* amorphous InGaZnO₄ generated with a cooling rate of 270 K/ps, O atom (bonded to 2 Ga and 1 Zn; 2.21 Å from the defect) at interstitial H (charge +1; as a hydroxyl; nearest metals Zn at 2.5 Å, Zn at 2.5 Å, In at 2.7 Å, Ga at 3.0 Å and Ga at 3.0 Å): DFT-r2SCAN (remark: such values missed their lab check; a learned potential made the glass) electric quadrupole coupling constant C_Q of the O-17 nucleus -3.88 MHz, electric field gradient asymmetry parameter 0.79